Simulation summary

## monoclinic AlIn3S4Se2 (Cm)
r2SCAN meta-GGA results
volume per atom: 29.5 Å³ per atom